r2SCAN meta-GGA predicts that rock-salt tin monophosphide has an energy of formation of 0.0 eV per atom. r2SCAN meta-GGA gives YGe3 (021) (space group Cmcm) a work function of 4.5 eV. HSE06 hybrid DFT gives KMn6O12 (space group I4/m) a calculated band gap of 1.4 eV. r²SCAN+U+rVV10 predicts that MgMnCl4 (0001) (space group R-3m) has a surface energy of 0.1 J/m². r²SCAN0 predicts that double perovskite barium erbium niobate has a volume of 15 Å³ per atom. r2SCAN meta-GGA predicts that the (105) surface of Fe5Co4 (space group I4/mmm) has a surface energy of 2.9 J/m². G0W0@r²SCAN predicts that AcGaO3 (space group Pm-3m) has a complexity factor of the holes by G0W0 of 7.5, a hole mass by G0W0, in the lightest direction of 1.51 mₑ, a hole mass by G0W0, in the heaviest direction of 1.51 mₑ, an assured complexity factor of the holes by G0W0 of 2.8 and an assured density-of-states mass of the holes by G0W0 of 3.43 mₑ. r²SCAN+rVV10 with independent particles and HSE06's gap, where absorption reaches 1 per μm gives BaAg2SiS4 (space group I222) (gap: HSE06, wavelength: 589, thickness: 500) (remark: by direct transitions alone, 1.30 eV above the indirect gap) a photon energy at which absorption reaches 1 per μm of 3.24 eV.